First-principles data

4H-SiC [P63mc], S on C's site next to a vacancy of C, on the hexagonal site of C and the hexagonal site of C, net spin 1 μB at charge +1 and 0 μB at charge 0 / r²SCAN + one-dimensional multiphonon theory with HSE06 coupling (remark: other routes probably dominate; such values missed their lab check badly, and real capture can be far faster) / σ$_n$ (direct multiphonon, 300 K, q = +1) 1.8e-16 cm² / hole capture cross section by direct multiphonon emission at 300 K for the defect in charge state 0 9.3e-18 cm²
monoclinic hafnia [P2$_1$/c], H in an interstitial position next to Hf-site Ta, net spin 0 μB at charge +2 and 1 μB at charge +1, in a metastable form at charge +1 / r²SCAN + one-dimensional multiphonon theory with HSE06 coupling (remark: one charge is never the lowest (negative U); the pair isn't bound at some charges; from an extrapolated curve; near or past the s-wave limit, so it only shows fast capture; such values missed their lab check badly, and real capture can be far faster) / σ$_n$ (direct multiphonon, 300 K, q = +2) 9.8e-13 cm²
bixbyite yttria, Y-site Cu, on the Y site with 6 O neighbours at a mean 2.28 Å, net spin 2 μB at charge 0 and 1 μB at charge -1, in a metastable form at charge -1 / r²SCAN + one-dimensional multiphonon theory with HSE06 coupling (remark: the host also self-traps holes; from an extrapolated curve; other routes probably dominate; such values missed their lab check badly, and real capture can be far faster) / hole capture cross section by direct multiphonon emission at 300 K for the defect in charge state -1 3.3e-15 cm²
w-aluminum nitride, Al-site Ag, net spin 1 μB at charge -1 and 0 μB at charge -2 / HSE06 + one-dimensional multiphonon theory (remark: the carrier changes its orbital on the way; from an extrapolated curve; other routes probably dominate; such values missed their lab check badly, and real capture can be far faster) / hole capture cross section by direct multiphonon emission at 300 K for the defect in charge state -2 2.2e-20 cm² / hole capture cross section by direct multiphonon emission at 150 K for the defect in charge state -2 6.2e-21 cm² / hole capture cross section by direct multiphonon emission at 450 K for the defect in charge state -2 1.2e-19 cm² / C$_p$ (300 K, direct multiphonon capture, defect charge q = -2 before capture) 2e-13 cm³/s / local Arrhenius activation energy of the cross-section for capturing a hole at charge -2, near 300 K 0.09 eV